Calculated properties

bare W(110), surface W atom (bonded to H and 10 W; level with the adsorbate-free surface's top heavy atom; one of 2 alike) beside reacted trisilylamine (split into H8NSi3 (on W) and H (on W)), coverage 0.88 per nm² by r2SCAN+rVV10 (remark: other products may be lower) → W–H bond length 2.05 Å, lower end of the W–W bond-length range 2.69 Å, longest W–W bond length 3.17 Å